Calculated properties

According to HSE06+D3, Xe (Fm-3m) (at 4 GPa) has an electron effective mass m* of 0.44 m_0.